H2O(ads) → OH(ads) + H(ads) on Mo(110) at a CH2CHCH2 precoverage of 2.7 nm⁻² (A = 1.12 nm²) was studied in RPBE//rev-vdW-DF2, where its activation barrier from the adsorbed reactant equals 0.40 eV, its reverse activation barrier from the separately adsorbed products equals 1.57 eV and its energy of the transition state less that on the clean surface, both relative to the gas equals 0.06 eV. Within r²SCAN+rVV10//rev-vdW-DF2, the elementary step CH2NH* + * → CHNH* + H* on Pt(111) (remark: the same calculation in rev-vdW-DF2 missed its lab check) is found to have an activation barrier from the adsorbed reactant of 0.76 eV and an energy of the transition state relative to the gas-phase reactant of -1.15 eV. CHNH* dissociation to CNH* + H* over ε-TaN(10-11) with N termination was studied in r²SCAN+rVV10//rev-vdW-DF2 (remark: the same calculation in rev-vdW-DF2 missed its lab check), where its activation barrier from the adsorbed reactant equals 1.72 eV. Within optB88-vdW//rev-vdW-DF2, cyclo[C(CH2CH3)CHCH(O)CHCH]* → cyclo[C(CHCH3)CHCH(O)CHCH]* + H* on Ru(10-11) (remark: the same calculation in rev-vdW-DF2 missed its lab check) is found to have an activation barrier from the adsorbed reactant of 0.20 eV. Within optB88-vdW//rev-vdW-DF2, splitting of chemisorbed or physisorbed CHCC into CH* + C2* on aluminum-terminated θ-CuAl2(001) (remark: the same calculation in rev-vdW-DF2 missed its lab check; the surface itself rearranges) is found to have an activation barrier from the adsorbed reactant of 1.36 eV. the surface reaction Al(CH3)F2* → Al(CH3)F* + F* on the Al-terminated γ-TiAl(110) surface was studied in r²SCAN+rVV10//rev-vdW-DF2 (remark: the same calculation in rev-vdW-DF2 missed its lab check; the slab's lower magnetic state isn't used), where its activation barrier from the adsorbed reactant equals 0.73 eV and its energy of the transition state relative to the gas-phase reactant equals -1.45 eV. Within RPBE//rev-vdW-DF2, the decomposition of surface-bound AlH(CH3)2Cl to surface-bound AlH(CH3)Cl and CH3 on aluminum-terminated RuAl(100) (remark: a lower path, on which other bonds change too, may exist) is found to have an activation barrier from the adsorbed reactant of 1.14 eV. Within rev-vdW-DF2, the reaction Ni(CH3CH(CH2)NC(CH3)NCH(CH3)CH3)(iPr-amd)* → Ni(iPr-amd)* + CH3CH(CH2)NC(CH3)NCH(CH3)CH3* on Al/Ni-terminated NiAl(110) (iPr-amd: N,N'-diisopropylacetamidinate) (remark: this method missed its lab check) is found to have an activation barrier from the adsorbed reactant of 0.33 eV. Within rev-vdW-DF2, breakdown of CH3C already adsorbed on Si-terminated Mo3Si(110) into CH3* and adsorbed C (remark: this method missed its lab check) is found to have an activation barrier from the adsorbed reactant of 1.77 eV. Within rev-vdW-DF2, the reaction CH3N(CH3)CHCHN(CH3)CH3(a) → CH3N(CH2)CHCHN(CH3)CH3(a) + H(a) on δ-Ni2Si(100), Ni termination, b < a < c axis convention (remark: this method missed its lab check) is found to have an activation barrier from the adsorbed reactant of 0.76 eV and an energy of the transition state relative to the gas-phase reactant of -1.64 eV. Within r²SCAN+rVV10//rev-vdW-DF2, the formation of Mo(HF)(NH)F3* from Mo(NH2)F4* on the Mo/N-terminated (001) surface of β-Mo2N (remark: the same calculation in rev-vdW-DF2 missed its lab check; may include the slab's own magnetism) is found to have an activation barrier from the adsorbed reactant of 1.68 eV. Within r²SCAN+rVV10//rev-vdW-DF2, the reaction TiCpCl3* → Ti(cyclo[CCHCHCHCH])Cl3* + H* on Al-terminated Al3Ti(110) (remark: the same calculation in rev-vdW-DF2 missed its lab check; may include the slab's own magnetism) is found to have an activation barrier from the adsorbed reactant of 1.03 eV and an energy of the transition state relative to the gas-phase reactant of -0.09 eV.